DFT results

| compound | space group | system | functional | remark | density of states within about 0.4 eV of the Fermi level [states/eV per atom] |
|---|---|---|---|---|---|
| alpha-tungsten disilicide | - | vanadium substitutional on tungsten, 20% V | LDA (VWN) | - | 0.231 |
| Nb3Sb (niobium antimonide) | P42/mmc, No. 131 | under -2.4% of biaxial strain in the (001) plane | DFT-LDA | - | 0.558 |
| Hf2Zr3CN4 | R-3m, No. 166 | Ta_{Zr} (site 1 of 2), 11.1% Ta | r2SCAN meta-GGA | - | 0.296 |
| titanium monosilicide | Cmmm, No. 65 | Hf_{Ti}, 12.5% Hf | TPSS | - | 0.586 |
| PdGa5 intermetallic | I4/mcm, No. 140 | neutral Va_{Pd}, 24-atom cell | DFT (PBE) | doubtful | 0.308 |
| GaB5P3As3 | P3m1, No. 156 | Ge_{B} (site 3 of 5), 1 in 15 | DFT (PBEsol) | - | 0.159 |
| HfTa2NbC4 | I4/mmm | neutral Nb-on-Ta antisite, 32-atom cell | DFT (PBE) | - | 0.286 |
| Al3As3N8 | Pm | neutral N vacancy (site 4 of 8), 28-atom cell | DFT (PBE) | - | 0.131 |
| TaMo3S8 (tantalum molybdenum sulfide) | Pmm2, No. 25 | neutral O_{i}, 24-atom cell | PBE+D3(BJ) | - | 0.218 |
| TiMoS4 (titanium molybdenum sulfide) | P-1, No. 2 | - | rVV10 | - | 0.590 |
| HfTi4S5Se5 | P3m1, No. 156 | - | DFT-LDA | doubtful | 0.288 |
| SnAu2Ag4In5 intermetallic | Cm, No. 8 | - | DFT (PBEsol) | - | 0.329 |